DFT results

formula	space group	case	method	result
In4CuAg	No. 97	-1% biaxial strain in the (110) plane	SevenNet-l3i5 (machine-learned potential)	strain energy per atom 0.601 meV per atom; mean in-plane stress σ_∥ (positive = tensile) -0.459 GPa
LuAgZnP2	P3m1	+1% uniaxial strain along [0001]	SevenNet-0+D3(BJ) (machine-learned potential)	strain energy per atom 0.501 meV per atom; σ (uniaxial, tension positive) 0.883 GPa
TiSi2O6	C222	+2.4% biaxial strain in the (100) plane, other dimensions held	PET-MAD-S 1.6+D3(BJ) (machine-learned potential)	strain energy per atom 12.79 meV per atom; mean in-plane stress σ_∥ (positive = tensile) 5.420 GPa
Zr2LaKO6	No. 121	+4.5% biaxial strain in the (100) plane, other dimensions held	MACE-MPA-0 (machine-learned potential)	strain energy per atom 59.47 meV per atom; mean in-plane stress σ_∥ (positive = tensile) 13.28 GPa
AgPt3	No. 65	-1.5% uniaxial strain along [001], other dimensions held	EAM (force field)	strain energy per atom 4.200 meV per atom; σ (uniaxial, tension positive) -6.111 GPa
AlGaIn2O6	No. 8	+2.25% uniaxial strain along [010]	MACE-MPA-0 (machine-learned potential)	strain energy per atom 3.307 meV per atom; σ (uniaxial, tension positive) 3.813 GPa
paraelectric LiNbO3	R-3c	-2% biaxial strain in the (11-20) plane	PBE	strain energy per atom 9.314 meV per atom; mean in-plane stress σ_∥ (positive = tensile) -6.683 GPa
CoNi2Cu3Sn2	Pm	+1.5% uniaxial strain along [100]	MACE-MPA-0 (machine-learned potential)	strain energy per atom 1.266 meV per atom; σ (uniaxial, tension positive) 1.978 GPa